DFT results

Formula  Symmetry  Case  measured  Method  Remark  Work function [eV]
ScHfCu  -  (100) film, about 8 Å thick, with Au for the outermost Cu  -  r2SCAN  -  3.50
Ba₃CuPd₃  -  (001)-oriented film, approximately 15 Å thick, indexed in the ordered unit cell, with Rh on the outermost Pd sites  -  HSEsol+SOC  -  2.61
A-type Ho₂O₃(0001) slab  -  11.5 Å thin film  Ho2O3 (Ia-3): work function 2.3 eV (apparent (Richardson) work function, thermionic emission)  PBEsol  not the ground state  4.96
orthorhombic PtRu₆Ta₅(001) slab  Immm  12.7 Å thin film  -  r2SCAN+SOC  -  4.75
tetragonal AuGa₂IrLa(100) slab  P4/nmm  8.6 Å thin film  -  LDA  -  3.90
MoPt4  I4/m  (100) surface, 9.3 Å film  -  r2SCAN  -  5.27
monoclinic CoGeSc₂Si(010) slab  C2/m  7.9 Å thin film  -  PBEsol  -  4.14
tetragonal MoW₅(110) slab  P4/mmm  6.7 Å thin film  -  r2SCAN+SOC  -  4.89
tetragonal FeHf₃Rh₂(101) slab  P4/mmm  11.9 Å thin film  -  PBEsol  -  3.71
Fe7Co2  P-3m1  (0001) surface, 14.6 Å film  -  r2SCAN+rVV10  -  3.74
tetragonal AsPt₃Y(100) slab  I4mm  6.0 Å thin film  -  PBEsol  -  4.38
Ag₂Pd₅Sc  -  (100)-oriented film, t_film ≈ 8 Å, surface ∥ parent {110}_tet, Au replacing the outermost Ag  -  HSE12  -  4.71
tetragonal MgNi₄Sc₅(101) slab  P4/mmm  12.4 Å thin film  -  LDA  -  3.36
orthorhombic NbPd₂(010) slab  Immm  7.8 Å thin film  -  HSE03  -  4.26
MgRh2Zn2  -  (100) film, about 14 Å thick (on the ordered crystal's own axes), with Cd for the outermost Zn  -  r2SCAN  -  4.13
AlAs₂Zr₆  -  (101̄0)-oriented film, approximately 13 Å thick, indexed in the ordered unit cell, with Ti on the outermost Zr sites  -  HSE06  -  3.53
rhombohedral Mo₃N₂(101̄1) slab  R3̄c  6.2 Å thin film  -  r2SCAN+SOC  -  4.05
tetragonal Al₄Ni₅Sc(110) slab  P4/mmm  8.2 Å thin film  -  LDA  -  4.41
HfZr2Co3  P-3m1  (10-10) surface, 3.8 Å film  -  HSE06  doubtful  3.25
CHf₂Zn  -  (101̄0)-oriented film, approximately 8 Å thick, indexed in the ordered unit cell, with Sn on the outermost Zn sites  -  r2SCAN  -  4.02
AsNi₃S  -  (010)-oriented film, approximately 13 Å thick, indexed in the ordered unit cell, with Se on the outermost S sites  -  HSE06  -  4.83
hexagonal Ca₃Ga₃PtSn₂(101̄0) slab  P6̄2m  6.2 Å thin film  -  v2-sregTM  -  3.60
orthorhombic AuCu₂Zn(110) slab  Pmm2  6.5 Å thin film  -  r2SCAN  -  4.78
tetragonal Hf₂RhZn(110) slab  P4/mmm  4.6 Å thin film  -  HSE06  -  4.30
CdSe₃Zn₂  -  neutral Zn vacancy in a sheet, 36-atom simulation cell  -  r2SCAN  -  6.40
MgInBi  F-43m  (110) surface, 12.4 Å film  -  WC  -  3.71
orthorhombic AgBiIn(001) slab  Immm  11.7 Å thin film  -  r2SCAN  -  4.27
cubic HfScZn₂(110) slab  Fm3̄m  4.6 Å thin film  -  HISS  -  3.44
Ag3Ga2  R-3  (0001) surface, 10.7 Å film  -  PBEsol  -  4.05
tetragonal In₂MgSc₃(110) slab  P4/mmm  10.0 Å thin film  -  r2SCAN  -  4.11
hexagonal In₂IrZn(0001) slab  P6₃/mmc  8.6 Å thin film  -  optB88-vdW  -  3.87
monoclinic ordered WS₀.₅Te₁.₅  Pm  2D form, number of layers: 2  -  r2SCAN+D3(BJ)  doubtful  4.37